PET-OMat-S (machine-learned potential) run on Fe2 Ga1 P1 in P21, (001) biaxial strain, ε = +1.5% finished: energy relative to the unstrained cell = 3.701 meV/atom, mean in-plane stress, positive in tension = 3.206 GPa
GGA-PBEsol run on Se2 Sn5 Te3 in R-3m, [0001] axis strained uniaxially by -1.2% finished: energy relative to the unstrained cell = 0.591 meV/atom, uniaxial stress, positive in tension = -0.534 GPa